VCo3Al2 (space group P4/mmm) (-1.2% uniaxial deformation along [001]) was studied in PBEsol, where its magnetization M equals 0.35 μB per atom. Within PBEsol, CoFe4 (space group C2/m) (remark: doubtful) is found to have a magnetization M of 0.49 μB per atom.